First-principles data

crystal, space group, system, functional, remark, result, measured
L12 ScPd3, Pm-3m, -, AM05, -, D(E) averaged from about 0.2 eV below to about 0.2 eV above EF 0.601 states/eV per atom; mean carrier speed at the Fermi energy 3.906 10⁵ m/s, -
orthorhombic Fe₆CoNi, Amm2, +1% isotropic strain within the (001) plane, DFT (r2SCAN), -, net magnetization 2.36 μB/atom, -
HgCdSe2, P3m1, +4.5% shear strain between [1-100] and [0001], PET-OMAD-S+D3(BJ) (machine-learned potential), -, E_strained − E_unstrained 1.843 meV per atom; stress in shear 0.490 GPa, -
CuAu-type CuInSe₂, -, uniaxial [001] strain of +1%, optB88-vdW, -, computed band-gap energy 0.00 eV, "unstrained CuInSe2 (chalcopyrite, I-42d): band gap = 1.02 eV (approximate)"
hexagonal close-packed Zn, -, uniaxial [0001] strain of +2%, DFT (PBE), -, lowest Γ-point phonon frequency excluding acoustic modes (imaginary reported as negative) 62.96 cm-1, -
TiSi2GeO8, P-1, on the lattice of SnSi2GeO8, DFT (r2SCAN), doubtful, CBM effective mass 2.38 m₀, -
trigonal ordered AlTe₀.₂₅Se₀.₅S₀.₂₅, P3m1, -, PBEsol+D3(BJ), -, cell volume per atom 24.0 A^3/atom, -
rhombohedral AgNbO₃, R3c, -, DFT (r2SCAN), -, theoretical density 6.733 g/cm³; mean NN distance 2.000 Å; lattice parameter along the a axis 5.536 Å; c lattice constant 13.87 Å; shortest interatomic distance involving Ag 2.420 Å, AgNbO3 (phase not stated): density = 6.8 g/cm³ (theoretical (X-ray) density)
cubic LuS, Fm3̄m, lattice fixed to that of YS, DFT (PBE), -, elastic tensor component C44 11.39 GPa; Poisson's ratio (Voigt–Reuss–Hill average) 0.328, -
monoclinic Cu₂In₃, C2/m, pressure: 2.5 GPa, DFT-LDA, -, D(E) averaged from about 0.2 eV below to about 0.2 eV above EF 0.348 states/eV per atom, -
monoclinic TiTaNbC₃, Pm, -, SevenNet-l3i5 (machine-learned potential), without LO-TO splitting, highest optical phonon frequency at Γ 681 cm-1, -
trigonal ordered Ge₀.₂₅Si₀.₇₅O₂, P3, -2% isotropic strain within the (112̄0) plane, PBE0@PBE, -, computed band-gap energy 7.44 eV, -
rhombohedral TaAsCl, R3m, +3.6% shear deformation between [11̄00] and [0001], DFT-LDA, -, D(E) averaged from about 0.2 eV below to about 0.2 eV above EF 0.549 states/eV per atom; mean carrier speed at the Fermi energy 3.577 10⁵ m/s, -
α-Fe₂O₃, -, +1.5% isotropic strain within the (0001) plane, DFT (r2SCAN), "doubtful: the run may have ended in a false, metastable or unconverged electronic or spin state", computed Eg^dir 1.357 eV, "unstrained Fe2O3 (corundum, R-3c): smallest direct gap = 2.58 eV (photoelectrochemical spectral response)"
hexagonal Na₃As, P6₃/mmc, -, hybrid DFT (HSE06), -, computed Eg^dir 0.748 eV, -
Zr2SSe3, P3m1, on the lattice of Mo2SSe3, DFT (PBE), -, D(E) averaged from about 0.2 eV below to about 0.2 eV above EF 0.646 states/eV per atom, -
rhombohedral ordered GaSe₀.₅S₀.₅, R3m, -, PBE+D3(BJ), -, cell volume per atom 22.9 A^3/atom, -
tetragonal ordered InP₀.₅As₀.₅, P4̄m2, -, DFT (PBEsol), doubtful: the gap is so narrow that the bands may be crossed or inverted, computed band-gap energy 0.06 eV, -
hexagonal Cu₃Sn, P6₃/mmc, -, PET-OMat-S (machine-learned potential), -, formation energy -0.01 eV atom⁻¹, Cu3Sn (ε): formation enthalpy = -30 kJ/mol
orthorhombic Sn₂CSi₅, Cmm2, uniaxial [100] strain of -1%, DFT (PBEsol), doubtful, E_strained − E_unstrained 0.577 meV per atom, -
orthorhombic Rh₃Pt, Imm2, -, DFT (PBEsol), -, formation energy 0.06 eV atom⁻¹, -
tetragonal CePd₂Si₂, I4/mmm, -0.8% isotropic strain within the (001) plane, PET-OMat-S (machine-learned potential), -, cell volume per atom 17.5 A^3/atom, -
tetragonal TlGaBi₂, P4/mmm, -, SevenNet-0 (machine-learned potential), -, lowest Γ-point phonon frequency excluding acoustic modes (imaginary reported as negative) -57.95 cm-1, -
rhombohedral NiSnO₃, R3̄, -, DFT (r2SCAN), -, maximum atom-resolved spin moment 1.690 Bohr magnetons, -
trigonal YAlB₂N₄, P3m1, -, PBE+D3(BJ), -, theoretical density 3.965 g/cm³; mean NN distance 1.766 Å; lattice parameter along the a axis 2.849 Å; c lattice constant 23.06 Å; average distance from the Y site to its first coordination shell 2.145 Å, -
BaNbS3, P63/mmc, -, DFT (PBEsol), -, formation energy -1.56 eV atom⁻¹, -
triclinic Re₂O₄Cl₅, P1, -, DFT (PBEsol), -, net magnetization 0.09 μB/atom, -
hexagonal Co₆TaGeSi, P6̄, "AFM, alternating (0001) planes", revTPSS, doubtful: it includes the strain energy of another functional's geometry, ΔE vs. the FM-initialized calculation 17.60 meV per Co atom, -
tetragonal CdSnS₂, P4mm, pressure: 0.5 GPa, RPBE, doubtful, D(E) averaged from about 0.2 eV below to about 0.2 eV above EF 0.121 states/eV per atom, -
cubic Ga₄As₃N, P4̄3m, -, CHGNet 0.3.0 (machine-learned potential), -, polycrystalline shear modulus in the Voigt-Reuss-Hill approximation 10.15 GPa; Young's modulus (Voigt–Reuss–Hill average) 28.14 GPa; elastic tensor component C11 49.40 GPa; elastic tensor component C12 37.49 GPa; elastic tensor component C44 14.50 GPa; Poisson's ratio (Voigt–Reuss–Hill average) 0.387, -
monoclinic ordered Hf₀.₂₅Zr₀.₂₅Ti₀.₅O₂, Pm, uniaxial [010] strain of +3%, DFT (PBEsol), -, E_strained − E_unstrained 4.707 meV per atom; uniaxial stress (tension positive) 4.951 GPa, -
RuPdGe2, Pmn21, +0.75% biaxial strain in the (100) plane, DFT (r2SCAN), -, E_strained − E_unstrained 1.584 meV per atom; half-trace of the in-plane stress tensor (compression negative) 2.329 GPa, -